Calculated properties

NaLi2InF6 (R3), Zn_Li (site 1 of 2), on 1 of 8 sublattice sites by PBEsol+D3(BJ) (remark: doubtful: it includes the strain energy of another functional's geometry) => substitutional energy 3.5 eV
ordered Hf0.5Zr0.25Ti0.25O2 (P-42m), neutral V_Hf, 24-atom supercell, elemental reference states by MACE-MPA-0 (machine-learned potential) => defect formation energy 16.0 eV